According to r²SCAN+U, Cr2CuBa2F14 (#15) (remark: the magnetic order is undecided) has a maximum local moment m_max of 1.69 Bohr magnetons, a μ0M of 0.13 T and an energy gain of the FM state over the most stable alternative spin configuration of -28 meV per magnetic atom.
At the r²SCAN+U level, MnBF5 (#15) shows a maximum local moment m_max of 4.12 Bohr magnetons, a μ0M of 0.00 T and an energy gain of the FM state over the most stable alternative spin configuration of -10 meV per magnetic atom.